Simulation summary

the (1 0 0) tetragonal PbClI surface (P4/nmm) (14.2-Å-thick slab) was studied in DFT-PBEsol, where its electron affinity (EA) equals 3.72 eV.

the (112̄0) rhombohedral CoPtGe₄ surface (R3̄m) (4.1-Å-thick slab) was studied in DFT-HSE06 (remark: doubtful: it includes the strain energy of another functional's geometry), where its surface energy γ equals 1.08 J/m^2.

Within SCAN+rVV10, Cl substituting for S in vysotskite (PdS) (P42/m) (1 in 16) (remark: doubtful: it includes the strain energy of another functional's geometry) is found to have a substitution energy E_sub of 0.50 eV.

hexagonal Sc₂Co₃Ge (P6₃/mmc) was studied in PBEsol+SOC, where its density of electronic states g(E) within roughly 0.4 eV on either side of the Fermi level equals 1.084 states/eV per atom.

Within mBEEF, tetragonal Pt₆AuIn (P4/mmm) is found to have a density of electronic states g(E) within roughly 0.4 eV on either side of the Fermi level of 0.835 states/eV per atom.

YNiAl5 (P4/mmm) was studied in DFT-r2SCAN, where its unit-cell parameter a equals 4.202 angstrom and its c equals 6.800 angstrom.

monoclinic Nb₂Rh₅Pt₅ (C2/m) was studied in DFT-PBEsol, where its average volume per atom equals 14.6 A^3/atom.

tetragonal WRu₄Al₃ (I4/mmm) was studied in DFT-PBEsol, where its C33 equals 424.8 GPa, its C44 equals 124.4 GPa, its Voigt-Reuss-Hill Poisson ratio ν_VRH equals 0.279, its speed of sound (longitudinal, polycrystalline) equals 6.444 km s⁻¹, its speed of sound (shear waves, polycrystal) equals 3.570 km s⁻¹ and its elastic Debye temperature θD equals 496.7 K.

The (010) surface of Ti5TaN6 (C2/m) (4.5 Å film) was studied in DFT-HSE06, where its electron work function equals 2.96 eV.

Within BEEF-vdW, monoclinic SrMgC₄ (C2/m) (remark: doubtful: it includes the strain energy of another functional's geometry) is found to have a formation energy of 0.02 eV/atom.

the (1 0 0) monoclinic TlAuI₆ surface (C2/m) (21.6-Å-thick slab) was studied in DFT-PBEsol, where its electron affinity (EA) equals 5.32 eV.

the (0 1 0) monoclinic Ba₃Zn₄Ge₂ surface (C2/m) (4.4-Å-thick slab) was studied in DFT-PBEsol, where its density of electronic states g(E) within roughly 0.2 eV on either side of the Fermi level equals 0.442 states/eV per atom.

W substituting for Nb (W_Nb) in cubic NaBaHfNbO₆ (F4̄3m) (substituted fraction x = 1/4) was studied in DFT-r2SCAN (remark: doubtful: two programs disagree under PBEsol), where its net μ_spin per cell equals 0.333 μB.

the (112̄0) trigonal Rb₂RhF₆ surface (P3̄m1) (11.8-Å-thick slab) was studied in WC, where its density of electronic states g(E) within roughly 0.2 eV on either side of the Fermi level equals 0.813 states/eV per atom, its spin polarization around the Fermi energy equals -96.98 % and its highest spin moment of any atom equals 0.722 μB.

Within DFT-r2SCAN, Co substituting for Ni in Ni3N (P6322) (1 in 18) is found to have a unit-cell parameter a of 4.565 angstrom, a c of 4.249 angstrom, an average distance from the dopant site to its 2 nearest neighbors of 1.808 angstrom and a volumetric strain based on volume per atom of -0.224 %.

Within r2SCAN+SOC, tetragonal HfZrNb₂Sn₂ (I4mm) is found to have a density of electronic states g(E) within roughly 0.4 eV on either side of the Fermi level of 0.551 states/eV per atom.